Computed values

Calculations on the band of the rock of CH3 bonded to Al (mixed with the motion of the slab's own bonds; antisymmetric Al-O stretch of O bonded to two Al and C; the lower in wavenumber of 2 such; 6 modes per cell) at the reacting site after the step O-SiMe3* + [AlMe2(OiPr)]2 → O-Al2Me3(OiPr)2* + SiMe4 (earlier: SiMe3(NMe2) binds at O-H and loses NMe2 as HNMe2) on alpha-cristobalite SiO2 (101) surface carrying 4.9 × 10¹⁴ single silanols/cm² (1.6 nm² cell) with r2SCAN+rVV10 (remark: the product may have lower forms; less sure, as it couples to atoms that were held) yield a share of the named motion in the band of 42 %.